Simulation summary

[PBEsol] Cd4ZnSSe4 (space group R3m), (11-20) surface, 6.3 Å film: VBM depth below vacuum = 5.68 eV
[r2SCAN+rVV10] HfWO4(110) slab (space group I41md, #109), 9.6 Å slab: VBM depth below vacuum = 4.38 eV
[PBEsol] NiSeO3 (space group Pnma), (100) surface, 8.8 Å film (remark: not the ground state): VBM depth below vacuum = 6.23 eV
[LDA] CsAuC2 (space group P4/mmm), (110) surface, 16.7 Å film: VBM depth below vacuum = 4.83 eV
[r²SCAN] strontium monouranate (SrUO4) (space group R-3m, #166), (11-20) surface plane, 3.9 Å slab: VBM depth below vacuum = 5.12 eV
[r²SCAN] RbTiSe2, thin film exposing the (001) face, ca. 8 Å thick, in the ordered crystal's own setting: VBM depth below vacuum = 4.30 eV
[PBEsol] Tl2ZnF4(100) slab (space group I4/mmm, #139), 4.1 Å slab: VBM depth below vacuum = 6.49 eV
[r²SCAN] CsBr3 (space group R-3m), (11-20) surface, 12.8 Å film: VBM depth below vacuum = 6.51 eV
[HSE06] CdHg2S2Se (space group Cmc21), (010) surface, 3.6 Å film: VBM depth below vacuum = 5.95 eV
[SCAN+rVV10] Mg2HgS3(010) slab (space group Fdd2, #43), 12.1 Å slab: VBM depth below vacuum = 6.53 eV
[HSE06] Sb4Se3Te3, 2D sheet (remark: doubtful): VBM depth below vacuum = 5.50 eV
[HISS] AgAsO3(110) slab (space group C2/m, #12), 4.1 Å slab: VBM depth below vacuum = 7.74 eV